DFT results

Calculations on TlAg2CrCl8 in No. 10 with r2SCAN+U+rVV10 yield a m_h* (∥ b) of 1.7 m_e and a hole effective mass at 6° from [101] of 5.9 m_e.